DFT results

Q: What does HSE06 hybrid DFT give for the (110) facet of BeSiAsP (I2_12_12_1, No. 24) (outermost layer BeSiP2, subsurface BeSiAs2, from the bulk band edges)?
A: The ionization potential is 5.8 eV.

Q: What does HSE06 hybrid DFT give for the (100) facet of Hg3ZrS2Cl6 (P2_1/c, No. 14) (outermost layer Cl, subsurface Cl and Zr, from the bulk band edges)?
A: The ionization potential is 8.9 eV.

Q: What does r2SCAN meta-GGA give for the (100) facet of MgHf2O5 (Cmcm, No. 63) (outermost layer MgHf2O5, subsurface MgHf2O5, from the bulk band edges)?
A: The ionization potential is 6.5 eV.

Q: What does HSE06 hybrid DFT give for the (110) facet of RbPSe6 (Pca2_1, No. 29) (outermost layer RbSe, subsurface 2 Se, from the bulk band edges)?
A: The ionization potential is 5.7 eV.

Q: What does r2SCAN+rVV10 give for the (110) facet of In2AsP (I-42d, No. 122) (outermost layer In2AsP, subsurface In2AsP, from the bulk band edges)?
A: The ionization potential is 5.2 eV.

Task: estimate the HSE06 hybrid DFT result for the (101) surface of AgCu2PS4 (I-42m) (ending in half a plane of Ag over S, from the bulk band edges).
Answer: ionization potential 5.6 eV

Task: estimate the r2SCAN meta-GGA result for the (001) surface of KH2PO2 (C2/c) (ending in H over O, from the bulk band edges).
Answer: ionization potential 6.2 eV

Task: estimate the r2SCAN+rVV10 result for the (10-1) surface of K2Hg3Ge2S8 (C2) (ending in 2 S over 2 S and Ge, from the bulk band edges).
Answer: ionization potential 5.8 eV

Task: estimate the HSE06 hybrid DFT result for the (10-1) surface of SrAg2SiSe2S2 (C2) (ending in Se over S, from the bulk band edges).
Answer: ionization potential 5.2 eV

Task: estimate the r2SCAN meta-GGA result for the (02-21) facet of Sr3CaRhO6 (R-3c, No. 167) (outermost layer O (out of SrCaO2), subsurface O and Sr, from the bulk band edges).
Answer: ionization potential 3.8 eV

Task: estimate the r2SCAN meta-GGA result for the (021) facet of CuMg5O6 (C2/m, No. 12) (outermost layer half a layer of O, subsurface half a layer of Cu, half a layer of O and Mg, from the bulk band edges).
Answer: ionization potential 5.0 eV

Task: estimate the r2SCAN meta-GGA result for the (110) facet of zircon gadolinium orthovanadate (outermost layer 2 O, subsurface GdV, from the bulk band edges).
Answer: ionization potential 8.1 eV